orthorhombic GeAsSe (Pnna, no. 52), atomically thin sheet, 1 ML; PBE+D3(BJ) (remark: doubtful); hole effective mass (harmonic mean over directions) 2.661 m0
Mo4S3Se5 (P3m1), neutral S vacancy (site 3 of 3), 36-atom cell, from the pure elements; r²SCAN+D3(BJ); energy of formation 3.55 eV
orthorhombic Ge<sub>2</sub>N<sub>2</sub>O (Cmc2<sub>1</sub>, no. 36); PBEsol (remark: doubtful: it includes the strain energy of another functional's geometry); E<sub>form</sub> -0.59 eV per atom
trigonal CdHgZn<sub>2</sub>S<sub>4</sub> (P3m1, no. 156); PBEsol; lowest zone-center optical phonon frequency (negative if imaginary) 29.33 cm-1
trigonal CdHg<sub>2</sub>S<sub>3</sub> (P3m1, no. 156); HSE06; calculated direct band gap 0.614 eV
TiNbCN (R3m); PBE; volume 10.5 A^3/atom
HgCdSe<sub>2</sub>, (11-20)-oriented slab, ~9 Å thick, outermost Se replaced by Te; r²SCAN+D3(BJ); E<sub>vac</sub> − E<sub>CBM</sub> 4.16 eV
C54 TiSi<sub>2</sub> (Fddd, no. 70); LDA; density of states N(E) averaged over approximately E<sub>F</sub> ± 0.4 eV 0.362 states/eV per atom
BiTaS2Se2 (Cm); PBE+D3(BJ); E<sub>form</sub> -0.52 eV per atom
trigonal Ge<sub>2</sub>SiC(11-20) (P3m1, no. 156), 8.8 Å thick layer; WC (remark: doubtful: it includes the strain energy of another functional's geometry); surface energy γ 0.70 J/m²
zinc-blende AlP (F-43m), (110) surface, 7.7 Å film; r2SCAN; calculated direct band gap 2.092 eV [experiment: bulk AlP (F-43m): smallest direct gap 3.6 eV (298 K, at zone centre)]
CdCl2 (C2/m), Ga substituting for Cd, 1 in 12; rev-vdW-DF2; unit cell dimension a 6.667 Å; b-axis lattice constant 3.850 Å; c-axis lattice parameter 6.217 Å; ⟨d⟩ from the doped site to its 6 NNs 2.635 Å; change in average atomic volume -0.211 %
cubic Cu<sub>4</sub>SnN<sub>4</sub> (P-43m, no. 215); PET-OMat-S (machine-learned potential); G<sub>VRH</sub> 51.61 GPa; Hill-averaged Young's modulus 138.1 GPa; C11 211.9 GPa; C12 106.3 GPa; C44 50.84 GPa; VRH Poisson's ratio 0.337
orthorhombic MgCdZnO<sub>3</sub> (Cmc2<sub>1</sub>, no. 36); PBE; unit cell dimension a 3.401 Å; b-axis lattice constant 18.11 Å; c-axis lattice parameter 5.312 Å; mass per unit volume 5.079 g/cm^3; mean nearest-neighbour (NN) spacing 2.031 Å; O–neighbour distance averaged over the 4 closest atoms 2.081 Å
Li4ZnCd3P4 (P-43m); PBE (remark: doubtful); ε<sub>∞</sub> (isotropic average) 11.12; orientationally averaged refractive index in the long-wavelength limit 3.335
tetragonal In<sub>3</sub>P<sub>2</sub>As(100) (I-4m2, no. 119), 8.5 Å thick layer; HSE06@PBE; E<sub>vac</sub> − E<sub>CBM</sub> 3.86 eV